First-principles data

Formula; Symmetry; System; Functional; Remark; Result
polar orthorhombic (Pca21) HfO2 with Al on 12.5% of the cation sites and compensating vacancies on 3.12% of the O sites, with the dopants filling adjacent cation planes in turn, normal to the polar phase's c axis; -; stress-free, Hf28Al4O62 cell, uniform polarization reversal with oxygen crossing the cation planes, through Pbcm; r2SCAN+rVV10; -; "average displacement of the anions with respect to the cations 0.793 Å; path-averaged effective charge of an anion -1.98 e"
lithium barium germanide (LiBaGe2); Pnma, No. 62; r²SCAN geometry, b < a < c setting; PBEsol + Boltzmann transport with a constant relaxation time; "the same calculation in r2SCAN missed its lab check on Hall coefficients for a constant mean free path; the mean Hall coefficient's sign depends on the scattering that is assumed; so anisotropic that a polycrystal's value can lie far from the mean"; "low-field Hall coefficient R0 for H ∥ a at T = 295 K 2.03 ×10⁻¹⁰ m³/C; 295 K ordinary Hall coeff. (low field, B along b, − for electrons, + for holes) -2.41 ×10⁻¹⁰ m³/C; ordinary part of the weak-field Hall coefficient at 295 K for H//c (RH < 0 if electron-like) 2.52 ×10⁻¹⁰ m³/C; directional mean of the ordinary Hall coefficient for ωcτ ≪ 1 at 295 K (RH < 0 for electrons) 0.714 ×10⁻¹⁰ m³/C"
α-cristobalite SiO2(101) with 4.9 single silanols per nm²; -; "etch step (*O)2Si(OH)2 + H2O(g) + H2O(g) → (*O)Si(OH)3 + *OH + H2O(g) (H2O breaking the Si-O back bond, with a second H2O as the proton's relay; once the site has reacted with 1 H2O), 1.63 nm² cell"; transition-state theory on ωB97M-V//r2SCAN+rVV10; "r2SCAN+rVV10 missed its lab check on barriers; a higher saddle may lie on the way"; "log10 of the surface reaction rate constant in s⁻¹ at 25 °C, from the adsorbed state -9.1; log10 of the surface reaction rate constant in s⁻¹ at 250 °C, from the adsorbed state -0.2; log10 of the surface reaction rate constant in s⁻¹ at 600 °C, from the adsorbed state 4.5"
cassiterite (tin dioxide); -; point defect Mg_Sn, q = -2, without phonon-carrier scattering, orientational average; PBEsol (partly with r2SCAN force constants) + T-matrix and Boltzmann transport; "the same calculation in r2SCAN missed its lab check on dopants that give free carriers; the defect's scattering is probably a little low"; "κL at 300 K with 1 × 10¹⁷ defects/cm³ 38.4 W/mK; 300 K lattice thermal conductivity at a defect density of 1E18 cm-3 38.3 W/mK; κph (T = 300 K, n_def = 1 × 10¹⁹ cm⁻³) 37.3 W/mK; lattice contribution to the thermal conductivity at 300 K with 1 × 10²⁰ defects per cm³ 30.8 W/mK; phonon heat conductivity for 1 × 10²¹ defects per cubic centimeter at 300 K 16.1 W/mK"
pair of neutral Br and Sr atoms in vacuum; -; pair energy minus the sum of the isolated-atom energies, lowest state found; scalar-relativistic Hartree-Fock; not checked against measurements; "potential energy of interaction with the atoms 0.7 Å apart 667.4 eV; potential energy of interaction with the atoms 0.8 Å apart 416.7 eV; potential energy of interaction with the atoms 0.9 Å apart 274.9 eV; potential energy of interaction with the atoms 1 Å apart 186.1 eV; potential energy of interaction with the atoms 1.1 Å apart 127.6 eV; potential energy of interaction with the atoms 1.2 Å apart 88.72 eV"
amorphous InGaZnO4 film surface with an areal OH density of 6.9/nm²; -; reaction MoO2Cl2 → MoO2Cl* + Cl*, 10 Pa gas pressure, 1.16 nm² cell; transition-state theory on HSE06-D3(BJ)//r2SCAN+rVV10; "r2SCAN+rVV10 missed its lab check on sticking probabilities; no saddle was found; one patch of a glass that a learned potential made; the adsorbed molecule has a nearly broken bond; the product can fall back, so it assumes a further step that takes 1 s; the slab has a lower form"; "lg(r_net / s⁻¹) per site, competing pathways excluded, T = 150 °C 4.3; lg(r_net / s⁻¹) per site, competing pathways excluded, T = 250 °C 4.2; lg(r_net / s⁻¹) per site, competing pathways excluded, T = 350 °C 4.0; lg(r_net / s⁻¹) per site, competing pathways excluded, T = 450 °C 2.1"
TaI5 + CH3OH → Ta(CH3O)I4 + HI (gas-phase protonolysis); -; -; PBE0-D3(BJ)//ωB97X-D3(BJ); the same calculation in ωB97M-V missed its lab check on activation energies; singlet TS enthalpy relative to isolated reactants (T = 298 K) -6.1 kJ/mol
a free-standing (111) film of 3 cation layers cut from cubic (fluorite, Fm-3m) CeO2; -; bare; one-shot HSE06 on r2SCAN+rVV10 orbitals and geometries; "not checked against measurements; one-shot gaps come out too wide in this compound; the k-mesh can miss a band edge"; "χ (mean of both faces) 2.71 eV; computed E_gap (counting any surface states) 4.4 eV"
an isolated pair of neutral Sn and Ba atoms; -; lowest electronic state found, relative to the separate atoms; scalar-relativistic PBE0; not checked against measurements; "potential energy of interaction with the atoms 2.4 Å apart 0.580 eV; potential energy of interaction with the atoms 2.6 Å apart -0.508 eV; potential energy of interaction with the atoms 2.8 Å apart -1.112 eV"
amorphous In-Ga-Zn oxide (In:Ga:Zn = 1:4:1); -; "13 non-hydroxyl O atoms (those within 4 Å of the defect) at interstitial H (charge +1; as a hydroxyl; nearest metals Ga at 2.4 Å, Ga at 2.5 Å, Ga at 2.6 Å, Ga at 2.6 Å and In at 2.7 Å)"; DFT (r2SCAN); "not checked against measurements; a learned potential made the glass; without the cell's charged background, about 0.2 eV higher per unit of positive charge"; initial-state contribution to the mean oxygen 1s binding-energy shift from the same atoms in the absence of the defect 0.16 eV
the transition state of the gas-phase ligand exchange MoF6 + Al(CH3)2Cl → MoClF5 + Al(CH3)2F; -; singlet path, step 2 of 2; ωB97X-D3(BJ); -; "magnitude of ν_imag 88 cm^-1; Hirshfeld partial charge summed over the first reactant's atoms -0.03 e"
wurtzite-structure Al0.75Sc0.25N with 8.33% of its cation sites occupied by Ga; -; (0001) film, εxx = εyy = +1%, single SQS cell (Al32Sc12Ga4N48); DFT-LDA; the same calculation in r2SCAN+rVV10 missed its lab check; k_t² 22.4 %